DFT results

- InGaZnO4 in a low-density amorphous state at 5.24 g/cm³, In atom (bonded to 5 O; 3.84 Å from the defect) at interstitial H (charge +1; as a hydroxyl; nearest metals Zn at 2.7 Å, Zn at 2.7 Å, Zn at 2.7 Å, Zn at 3.5 Å and In at 3.8 Å): r2SCAN meta-GGA (remark: such values missed their lab check, which had only other elements; a learned potential made the glass) quadrupole coupling C_Q of ¹¹⁵In 221 MHz, field-gradient asymmetry η 0.74